Zn<sub>2</sub>Sn<sub>2</sub>S<sub>3</sub>Se in Cm, #8 was studied in vdW-DF3-opt1 (remark: doubtful: it includes the strain energy of another functional's geometry), where its E<sub>form</sub> equals -0.57 eV/atom.
Tl<sub>2</sub>MnSnTe<sub>4</sub> in I-42m, #121 was studied in DFT (r2SCAN), where its magnetic moment equals 0.00 μB per atom.
Sc<sub>3</sub>PtZn<sub>2</sub> in P-3m1, #164 was studied in hybrid DFT (HSE06), where its calculated band gap E<sub>g</sub> equals 0.00 eV.
Within hybrid DFT (HSE06), Ca<sub>2</sub>N<sub>2</sub>Cl in C2/c, #15 (remark: doubtful: a missing or small moment may come from starting with too little spin, or none) is found to have a mean density of states in a window of roughly ±0.2 eV centred on E<sub>F</sub> of 0.126 states/eV per atom.
Within DFT (r2SCAN), stannite Cu<sub>2</sub>ZnSiTe<sub>4</sub> in I-42m, #121 is found to have a cell parameter a of 5.978 Å, a c lattice constant of 11.90 Å, a calculated density of 5.708 g/cm^3, a ⟨d<sub>NN</sub>⟩ of 2.570 Å, a minimum distance from Te to its nearest neighbors of 2.555 Å and a longest Te–neighbour distance in the first coordination sphere of 2.672 Å. Experiment gives it a = 5.972 Å (tetragonal) and a density of 5.77 g/cm³ (stannite, 300 K, X-ray).
Within mTASK, Ti<sub>4</sub>Pt<sub>4</sub>Pb<sub>3</sub>Si in Pmm2, #25 is found to have a calculated smallest direct gap of 0.936 eV.
Within hybrid DFT (HSE06), Li2CdThTe4 in P2/m is found to have a calculated smallest direct gap of 1.503 eV.
alpha-SnS in Pnma (+2.4% biaxial strain in the (010) plane, other dimensions held) was studied in DFT (r2SCAN), where its ⟨d<sub>NN</sub>⟩ equals 2.636 Å, its minimum distance from S to its nearest neighbors equals 2.636 Å and its longest S–neighbour distance in the first coordination sphere equals 2.643 Å.
ScAu<sub>4</sub> in I4/m, #87 (uniaxial [110] strain of +1.6%) was studied in WC, where its mean density of states in a window of roughly ±0.2 eV centred on E<sub>F</sub> equals 0.283 states/eV per atom.
Within DFT (r2SCAN), Y<sub>6</sub>P<sub>3</sub>TeSe<sub>2</sub> in C2/m, #12 (remark: without LO-TO splitting) is found to have a highest-frequency Γ mode without LO–TO splitting of 328 1/cm.
Within hybrid DFT (HSE06), CdAlBiS in R3m, #160 is found to have a calculated smallest direct gap of 0.224 eV.
Cd2HgSeTe2 in P3m1 was studied in hybrid DFT (HSE06), where its calculated band gap E<sub>g</sub> equals 0.68 eV.
Within DFT (r2SCAN), CaRuPtSi<sub>2</sub> in I-4m2, #119 is found to have a minimum optical phonon frequency ω<sub>min</sub> at the Γ point (imaginary modes negative) of 144.7 1/cm.
GaAsO<sub>4</sub> in C222<sub>1</sub>, #20 was studied in DFT (r2SCAN), where its ⟨ε<sub>∞</sub>⟩ equals 2.750 and its zero-frequency electronic refractive index (directional average) equals 1.658.
La<sub>2</sub>Ru<sub>2</sub>GeSi in P4mm, #99 (at a pressure of 6 GPa) was studied in DFT (PBEsol), where its cell volume per atom equals 19.8 Å3/atom.
Within DFT (LDA), Ti<sub>3</sub>NbCu<sub>2</sub> in P4/mmm, #123 (remark: doubtful: it includes the strain energy of another functional's geometry) is found to have an E<sub>form</sub> of 0.00 eV/atom.
ScPdAg<sub>4</sub> in F-43m, #216 was studied in hybrid DFT (HSE06) (remark: without LO-TO splitting), where its highest-frequency Γ mode without LO–TO splitting equals 284 1/cm.
Within PET-OMAD-S (machine-learned potential), Ag<sub>2</sub>HgSiS<sub>2</sub>Se<sub>2</sub> in Fmm2, #42 (remark: without LO-TO splitting) is found to have a highest-frequency Γ mode without LO–TO splitting of 466 1/cm.
Within PET-OMat-S (machine-learned potential), MgSc<sub>3</sub>Mn<sub>2</sub> in P4/mmm, #123 is found to have a shear modulus (VRH average) of 26.29 GPa, a VRH Young's modulus of 66.69 GPa, an elastic stiffness constant C<sub>11</sub> of 79.62 GPa, an elastic stiffness constant C<sub>12</sub> of 33.76 GPa, an elastic stiffness constant C<sub>13</sub> of 40.21 GPa and an elastic stiffness constant C<sub>33</sub> of 52.10 GPa.
Within optB88-vdW, WOF<sub>3</sub> in Cmcm, #63 (+1.6% isotropic strain within the (100) plane) is found to have a mean density of states in a window of roughly ±0.2 eV centred on E<sub>F</sub> of 0.877 states/eV per atom, a ΔE vs. the undeformed cell of 8.449 meV atom⁻¹ and an average in-plane stress (tensile positive) of 6.337 GPa.
Pb<sub>3</sub>SnS<sub>4</sub> in R-3m, #166 (+2.4% isotropic strain within the (0001) plane) was studied in vdW-DF-cx, where its ΔE vs. the undeformed cell equals 7.042 meV atom⁻¹ and its average in-plane stress (tensile positive) equals 1.825 GPa.
Within DFT (PBEsol), Y2VAsO8 in I-4m2 is found to have an E<sub>form</sub> of -2.80 eV/atom.
Within HISS, Co<sub>3</sub>NiF<sub>4</sub>Br<sub>4</sub> in Cm, #8 (remark: doubtful: it includes the strain energy of another functional's geometry) is found to have an alloy formation enthalpy from the P21/m parent compounds CoFBr and NiFBr of -0.047 meV atom⁻¹.
Within HSEsol, Ge<sub>5</sub>Si<sub>3</sub> in R3m, #160 (under uniaxial strain of +2.4% in the [11-20] direction, other dimensions fixed) is found to have a calculated smallest direct gap of 1.051 eV, a ΔE vs. the undeformed cell of 6.617 meV atom⁻¹ and a uniaxial tensile stress (negative in compression) of 4.052 GPa.
In2Al3P5 in I-4m2 was studied in GFN1-xTB (tight binding), where its minimum optical phonon frequency ω<sub>min</sub> at the Γ point (imaginary modes negative) equals 51.73 1/cm.
CaLaPdAu in F-43m, #216 was studied in MACE-MPA-0 (machine-learned potential) (remark: without LO-TO splitting), where its highest-frequency Γ mode without LO–TO splitting equals 148 1/cm.
Within PET-OMAD-S+D3(BJ) (machine-learned potential), W<sub>3</sub>MoS<sub>4</sub>Te<sub>4</sub> in P3m1, #156 (-1% isotropic strain within the (0001) plane) is found to have a cell volume per atom of 19.2 Å3/atom.
Within PET-OMat-S (machine-learned potential), A15 Zr<sub>3</sub>Au in Pm-3n, #223 (remark: without LO-TO splitting) is found to have a highest-frequency Γ mode without LO–TO splitting of 231 1/cm.
Within r2SCAN+SOC, Sr<sub>2</sub>PtCu<sub>3</sub> in R-3m, #166 is found to have a cell volume per atom of 19.1 Å3/atom.
SnPtSSe<sub>3</sub> in P3m1, #156 was studied in r2SCAN+D3(BJ) (remark: without LO-TO splitting), where its highest-frequency Γ mode without LO–TO splitting equals 324 1/cm.
Within DFT (r2SCAN), TiVSi in P4/nmm (+2% uniaxial strain along [100]) (remark: without LO-TO splitting) is found to have a highest-frequency Γ mode without LO–TO splitting of 413 1/cm.
Within PET-MAD-S 1.6 (machine-learned potential), K<sub>2</sub>CaCdSb<sub>2</sub> in P-4m2, #115 (uniaxial [100] strain of +2.4%) is found to have a minimum optical phonon frequency ω<sub>min</sub> at the Γ point (imaginary modes negative) of 66.20 1/cm.